Calculated properties

WC run on ordered PtGe₀.₅Si₀.₅ [P2₁/c, no. 14] finished: electronic density of states near the Fermi level (within about 0.4 eV) = 0.272 states/eV per atom
DFT-PBEsol run on Bi [P4/nmm, no. 129], 1.5 GPa finished: nearest-neighbor distance averaged over all atoms = 3.195 Å, minimum distance from Bi to its nearest neighbors = 3.195 Å
DFT-PBE run on NiAs-type PtSb [P6₃/mmc, no. 194] finished: lowest Γ-point phonon frequency excluding acoustic modes (imaginary reported as negative) = 51.72 cm⁻¹
DFT-PBEsol run on PtCu [Pm3̄m, no. 221] finished: crystal density = 16.21 g/cc, nearest-neighbor distance averaged over all atoms = 2.582 Å, length of lattice vector a = 2.981 Å, shortest Pt–X distance (X any atom) = 2.582 Å; vs experimental value: PtCu (hongshiite, R-3m): density = 15.75 g/cm³
rVV10 run on HfPtTe₄ [P2/m, no. 10], 1 GPa finished: electronic density of states near the Fermi level (within about 0.2 eV) = 0.411 states/eV per atom
DFT-HSE06 run on Cd₂InVO₆ [C2/m, no. 12], uniaxially strained by +2% along [001] finished: calculated E_g^dir = 2.587 eV
DFT-PBE run on ZrGeSi₂O₈ [P3, no. 143], 4 GPa (remark: doubtful) finished: hole effective mass m_h* harmonically averaged over directions = 2.655 m₀
MACE-MPA-0 (machine-learned potential) run on Cu₂CoSnSe₄ [Fmm2, no. 42], uniaxially strained by -3% along [001] finished: strain energy per atom = 1.726 meV per atom, axial stress under uniaxial loading (tensile positive) = -0.743 GPa